Calculated properties

Cd3In2SiO8 (space group Cm)
functional: LDA
avg. NN distance at the In site (5 neighbors): 2.079 Å